Computed values

Crystal, Space group, Theory, Elastic shear modulus [GPa], Elastic modulus [GPa]
Mg8Au6Zn, R-3, DFT (r2SCAN), 28, 74